Relaxed structures from a DFT study of tricarbonyl(1,3-cyclohexadiene)ruthenium adsorbed on bare Co(0001)

They can include metastable forms and reference structures, such as a clean host or a free molecule. Learned potentials proposed many of the starting structures, and made any amorphous part.

A slab (C9Co64H8O3Ru, net moment 114.5 μB), relaxed in r2SCAN+rVV10 with the first 32 atoms held:
85
Lattice="9.8533 0 0 -4.9267 8.5332 0 0 0 27" pbc="T T F"
Co 0 1.422 5
Co 2.463 1.422 5
Co 4.927 1.422 5
Co 7.39 1.422 5
Co -1.232 3.555 5
Co 1.232 3.555 5
Co 3.695 3.555 5
Co 6.158 3.555 5
Co -2.463 5.689 5
Co 0 5.689 5
Co 2.463 5.689 5
Co 4.927 5.689 5
Co -3.695 7.822 5
Co -1.232 7.822 5
Co 1.232 7.822 5
Co 3.695 7.822 5
Co 1.232 0.711 7.001
Co 3.695 0.711 7.001
Co 6.158 0.711 7.001
Co 8.622 0.711 7.001
Co 0 2.844 7.001
Co 2.463 2.844 7.001
Co 4.927 2.844 7.001
Co 7.39 2.844 7.001
Co -1.232 4.978 7.001
Co 1.232 4.978 7.001
Co 3.695 4.978 7.001
Co 6.158 4.978 7.001
Co -2.463 7.111 7.001
Co 0 7.111 7.001
Co 2.463 7.111 7.001
Co 4.927 7.111 7.001
Co 7.356 1.438 9.037
Co 4.886 1.463 9.047
Co -2.509 5.699 9.038
Co 2.43 5.704 9.033
Co 3.657 7.843 9.04
Co 2.413 1.443 9.055
Co -0.031 1.458 9.108
Co -1.252 3.568 9.053
Co 1.204 3.566 9.081
Co 3.656 3.58 9.127
Co 6.113 3.566 9.062
Co -0.034 5.72 9.066
Co 4.87 5.695 9.072
Co -1.267 7.829 9.051
Co 1.174 7.836 9.05
Co -3.74 7.853 9.057
Co 3.681 0.707 10.924
Co 6.146 0.731 10.942
Co -2.517 7.116 10.949
Co 2.446 7.142 10.937
Co 1.202 0.681 11.043
Co 8.566 0.727 10.978
Co 7.394 2.862 10.951
Co -1.289 4.97 10.961
Co 1.205 5.04 10.978
Co 6.125 5.003 10.962
Co 4.874 7.093 10.967
Co 2.448 2.804 11.091
Co 4.948 2.837 11.054
Co -0.013 2.893 11.136
Co -0.05 7.161 11.056
Co 3.621 4.986 11.154
C 0.984 2.138 12.594
C 3.648 3.632 12.556
C 0.728 5.674 12.627
O 0.896 1.021 13.103
O 4.624 3.148 13.133
O 0.15 6.587 13.175
Ru 1.687 3.937 13.275
H -0.649 4.746 14.726
H 3.285 2.123 14.789
H -0.692 2.244 14.927
C 2.414 2.728 15.017
C 0.234 4.159 14.963
C 2.624 4.121 15.216
H 3.602 4.585 15.244
C 1.431 4.889 15.222
H 1.453 5.971 15.251
H 1.201 1.017 15.463
C -0.019 2.81 15.576
C 1.296 2.054 15.777
H -0.55 2.946 16.526
H 1.576 2.044 16.837

A slab (C9Co64H8O3Ru, net moment 115.3 μB), relaxed in r2SCAN+rVV10 with the first 32 atoms held:
85
Lattice="9.8533 0 0 -4.9267 8.5332 0 0 0 27" pbc="T T F"
Co 0 1.422 5
Co 2.463 1.422 5
Co 4.927 1.422 5
Co 7.39 1.422 5
Co -1.232 3.555 5
Co 1.232 3.555 5
Co 3.695 3.555 5
Co 6.158 3.555 5
Co -2.463 5.689 5
Co 0 5.689 5
Co 2.463 5.689 5
Co 4.927 5.689 5
Co -3.695 7.822 5
Co -1.232 7.822 5
Co 1.232 7.822 5
Co 3.695 7.822 5
Co 1.232 0.711 7.001
Co 3.695 0.711 7.001
Co 6.158 0.711 7.001
Co 8.622 0.711 7.001
Co 0 2.844 7.001
Co 2.463 2.844 7.001
Co 4.927 2.844 7.001
Co 7.39 2.844 7.001
Co -1.232 4.978 7.001
Co 1.232 4.978 7.001
Co 3.695 4.978 7.001
Co 6.158 4.978 7.001
Co -2.463 7.111 7.001
Co 0 7.111 7.001
Co 2.463 7.111 7.001
Co 4.927 7.111 7.001
Co -1.266 3.569 9.036
Co 3.642 3.56 9.039
Co 6.131 3.602 9.045
Co 4.908 5.694 9.049
Co 3.653 7.838 9.039
Co -3.723 7.863 9.041
Co -0.038 1.429 9.068
Co 2.419 1.443 9.093
Co 4.912 1.432 9.093
Co 7.323 1.429 9.079
Co 1.198 3.565 9.06
Co -2.497 5.706 9.06
Co -0.024 5.72 9.052
Co 2.431 5.714 9.051
Co -1.247 7.851 9.053
Co 1.202 7.852 9.14
Co 3.654 4.985 10.948
Co -2.49 7.113 10.93
Co 4.914 7.115 10.908
Co 1.151 0.71 11.043
Co 3.617 0.709 11.037
Co 8.553 0.73 10.966
Co 7.374 2.831 10.959
Co -0.041 2.87 10.959
Co 4.955 2.898 10.961
Co -1.235 4.988 10.957
Co 1.209 4.976 10.962
Co -0.065 7.116 11.029
Co 2.493 7.113 11.015
Co 2.459 2.874 11.058
Co 6.155 5.029 11.064
Co 6.092 0.664 11.327
C 2.587 0.985 12.681
C 5.332 3.738 12.701
H 2.538 7.109 12.805
C 2.129 8.166 12.897
H 0.216 7.147 12.995
C 0.717 8.126 13.148
O 1.559 0.597 13.191
Ru 4.245 2.088 13.153
O 5.892 4.682 13.199
H 8.892 0.651 13.486
H 7.369 2.487 13.545
C 7.895 0.431 13.883
C 5.046 0.395 14.21
C 7.22 1.732 14.325
C 3.236 2.94 14.468
C 5.751 1.536 14.68
H 3.124 8.319 14.759
H -0.66 8.467 14.807
H 7.743 2.12 15.202
O 2.596 3.502 15.242
H 5.457 1.921 15.649
